Computed values

the gas-phase dissociative electron attachment e⁻ + GeOF2 → GeOF + F⁻ / B2GP-PLYP-D3(BJ)//ωB97X-D3(BJ) (remark: not checked against measurements) / thermodynamic threshold (T = 0 K): 1.39 eV
low-density non-crystalline InGaZnO4 (mass density 4.75 g/cm³), O atom (bonded to 1 In, 1 Ga and 1 Zn; 3.32 Å from the defect) at interstitial H (charge +1; as a hydroxyl; nearest metals Ga at 2.2 Å, Zn at 2.3 Å, Zn at 2.4 Å, In at 3.1 Å and Ga at 3.1 Å) / HSE06 on r2SCAN geometries (remark: such values missed their lab check; a learned potential made the glass; includes a lasting rearrangement of the glass) / electric quadrupole coupling constant C_Q of the O-17 nucleus: 5.28 MHz
Mg on Sn's site in free-standing monolayer 1T-SnS2 / r2SCAN+rVV10 + spin-orbit coupling (remark: the same atoms are lower as another defect; such values missed their lab check) / double donor level (+2/+1) above E_v: -0.37 eV / double donor level (+2/+1) below E_c: 2.33 eV / ε(+2/+1) − E_vac: -7.48 eV / donor level (+1/0) above E_v: 0.17 eV / donor level (+1/0) below E_c: 1.78 eV / ε(+1/0) − E_vac: -6.94 eV
gaseous Pt(PF3)2, name: bis(trifluorophosphine)platinum / binary-encounter-Bethe (BEB) theory on Hartree-Fock orbitals with an ωB97M-V threshold (remark: not checked against measurements; Hartree-Fock's electronic state may differ from DFT's) / electron-impact TICS at 10 eV: 0.125 Å² / electron-impact TICS at 12 eV: 0.640 Å² / electron-impact TICS at 15 eV: 1.88 Å² / electron-impact TICS at 20 eV: 3.90 Å² / electron-impact TICS at 30 eV: 8.43 Å² / electron-impact TICS at 50 eV: 13.3 Å²
clean Co(0001), reaction HfCp(NMe2)3 → C11H22HfN3* + H* (by C-H scission; HfCp(NMe2)3 = (cyclopentadienyl)tris(dimethylamido)hafnium), 10 Pa gas pressure, 0.84 nm² cell / transition-state theory on r2SCAN+rVV10 (remark: this method missed its lab check on sticking probabilities; crowded by its periodic images) / Arrhenius activation energy for reaction from the adsorbed state (250 °C): 0.85 eV / log10 of the forward prefactor in s⁻¹ at 250 °C, with the adsorbed state as the initial state: 17.3 / log10 of the first-order rate constant for reaction of the adsorbed species, in s⁻¹, at 250 °C: 9.1 / log10 k_r (reverse reaction, k_r in s⁻¹) at 250 °C: 6.9 / log10 of the reaction probability per surface collision at 250 °C: 0.0
Cd–Sn pair (neutral atoms, isolated), lowest-energy state found, classical scattering from the repulsive branch, as a function of c.m. collision energy / scalar-relativistic PBE0 (remark: not checked against measurements) / MTCS at 100 eV: 5.44 Å² / MTCS at 300 eV: 3.56 Å² / MTCS at 1000 eV: 1.99 Å² / MTCS at 3000 eV: 1.09 Å²
H2O + GeH2(OH)(GeH3) → GeH4 + GeH2(OH)2 (in water), 1 M undissociated species in pure water, implicit solvent only / LC-ωPBE-D3(BJ)/SMD//B3LYP-D4 (remark: checked against only a few measurements) / reaction Gibbs energy Δ_rG at 25 °C: -16.3 kJ/mol
YAG (Y3Al5O12), tungsten interstitial (W(i)) / HSE06 hybrid DFT (remark: a lower state may be missing; spin-orbit coupling matters here, and is left out; less sure for a partly filled d or f shell; an unsure finite-size correction; the host's gap may be too narrow; this method missed its lab check) / transition level (+6/+5) above E_v: 1.24 eV / transition level (+6/+5) below E_c: 5.06 eV